Formula	System	Theory	Remark	Hirshfeld magnetic moment of Mo [μ_B]	net magnetic moment (spin) [μ_B]
one molybdenum atom on an unsupported, defect-free monolayer of InSe	transition state for permeation through the layer	r²SCAN+rVV10	the spin state depends on the k-mesh; the top is a crossing of two electronic states; the highest hop lies on one face, not in the crossing	3.97	6
Mo/1T-HfS2 monolayer with one upper-face S monovacancy (one Mo atom, no substrate)	transition state for permeation through the layer	r²SCAN+rVV10	the spin state depends on the k-mesh	0.29	2